When the junction between CdTe and HgCdTe (68.75% Hg) on a (001) CdTe substrate is calculated with HSE06+SOC, the CBO (Hg0.6875Cd0.3125Te relative to CdTe) is -0.823 eV, the VBO (CdTe relative to Hg0.6875Cd0.3125Te) is -0.338 eV, the calculated band gap E_g of CdTe is 1.266 eV and the calculated band gap E_g of Hg0.6875Cd0.3125Te is 0.105 eV.